Calculated properties

We ran RPBE//rev-vdW-DF2 on the reaction CoH(PF3)2* → CoH(PF3)* + PF3* on Si-terminated CoSi2(111) and found that its activation energy from the adsorbed reactant is 0.63 eV.
We ran rev-vdW-DF2 on the decomposition of surface-bound BH$_2$ to surface-bound BH and hydrogen adatom on Cu(111) (remark: this method missed its lab check) and found that its activation energy from the adsorbed reactant is 0.51 eV.